Calculated properties

Y2RhPd(110) [Fm-3m, cubic], 9.7 Å slab; DFT-HSE06; work function φ: 3.41 eV
In3GaAl3N7 [Cm, monoclinic], neutral interstitial nitrogen (N_i), 42 atoms per supercell; DFT (LDA); total magnetic moment per cell: 1 μB; maximum site-projected spin moment: 0.347 μB
NiCu2Sn4 [R-3m], (0001) surface, 8.8 Å film; r2SCAN+rVV10; work function φ: 4.17 eV
IrAg2Zn5 [C2/m], neutral Zn-on-Ag antisite, 32-atom cell, from the pure elements; DFT-PBEsol; formation energy E_f: 0.09 eV
Ni3In7 [Im-3m], neutral In interstitial, 40-atom cell, Ni-rich; r2SCAN+rVV10; formation energy E_f: 2.21 eV
Co5Ni2Ge4 [P3m1], neutral Ge-on-Co antisite (next to 1 Co, 6 Ge and 4 Ni), 33-atom cell; DFT-PBEsol; average DOS within approximately ±0.4 eV of the Fermi level: 0.907 states/eV per atom; spin polarisation of the electronic states near the Fermi level: -6.45 %; total magnetic moment per cell: 1.564 μB; maximum site-projected spin moment: 0.466 μB
rocksalt SnSe [Fm-3m, cubic], substitutional cobalt impurity at the tin site (CoSn), substituted fraction x = 1/16; SCAN+rVV10 (remark: doubtful: it includes the strain energy of another functional's geometry); ΔE_sub: 0.70 eV
RbKBi2O4(100) [C2, monoclinic], 13.1 Å slab; DFT-HSE06; mean nearest-neighbour distance: 2.219 Å; height difference between the highest and lowest nuclei in the film: 11.88 Å; closest atom–atom distance: 2.049 Å
Ti8C4O3 [C2/m], neutral C vacancy (site 3 of 3), 30-atom cell; DFT-r2SCAN; mean outward relaxation of the nearest neighbours around the defect: 0.070 Å; maximum host-atom displacement: 0.109 Å
PtCu6 [R-3m]; MS-PBEl (remark: doubtful: it includes the strain energy of another functional's geometry); ΔEf: -0.04 eV atom⁻¹
PtAl3(100) [Pnma, orthorhombic], 10.2 Å slab; DFT-r2SCAN; average DOS within approximately ±0.2 eV of the Fermi level: 0.304 states/eV per atom
Fe13Si2 [C2/m, monoclinic]; WC; average DOS within approximately ±0.4 eV of the Fermi level: 0.816 states/eV per atom; spin polarisation of the electronic states near the Fermi level: 13.76 %; maximum site-projected spin moment: 2.311 μB
LuCo2Ge2(100) [I4/mmm, tetragonal], 3.9 Å slab; vdW-DF-cx (remark: doubtful: it includes the strain energy of another functional's geometry); γ_surf: 1.95 J m⁻²
6R-TaS2 [R3m, rhombohedral], substitutional cerium impurity at the tantalum site (CeTa) (site 2 of 2), substituted fraction x = 1/8; HISS; average DOS within approximately ±0.4 eV of the Fermi level: 0.438 states/eV per atom
Mg2La4HgSn [Pmmm]; OFR2 (remark: doubtful: the cell isn't fully relaxed); calculated electronic band gap: 0.00 eV
Mg2Cd2S3Se [Cm]; r2SCAN+D3(BJ)-ATM; ΔEf: -1.24 eV atom⁻¹